Calculated properties

* CH3OH(ad) on a Mo(321) slab preloaded with 1.8 acac ligands per nm², 1.67 nm² cell, acac: acetylacetonate: rev-vdW-DF2 (remark: the layer has a lower arrangement that the search missed) closest O(ads)–Mo(surf) contact 2.32 Å, longest C-H bond length in the adsorbate 1.10 Å, internal C-O bond length of the adsorbate 1.46 Å, internal O-H bond length of the adsorbate 1.00 Å